Simulation summary

MgLuAlO4 (R3m, no. 160) / HSE06 / computed bandgap: 5.49 eV